Zr3B4 [Immm] by PET-OMAD-S (machine-learned potential) -> bulk modulus B0 183 GPa
BaRuAs [P4/nmm] by PBEsol -> bulk modulus B0 31 GPa
MoNi6Zn [P4/mmm] by MACE-MPA-0 (machine-learned potential) -> bulk modulus B0 192 GPa
SrCaNBr [P6_3mc] by PET-MAD-S 1.6 (machine-learned potential) -> bulk modulus B0 52 GPa
BeCd3HgTe5 [P1] by PET-OMat-S (machine-learned potential) -> bulk modulus B0 38 GPa
K2Cd2SPo2 [C2/m] by PBEsol -> bulk modulus B0 17 GPa
In3GaB2P6 [P3m1] by PET-OMat-S+D3(BJ) (machine-learned potential) -> bulk modulus B0 85 GPa
NiSiO3 [R3c] by PBEsol -> bulk modulus B0 253 GPa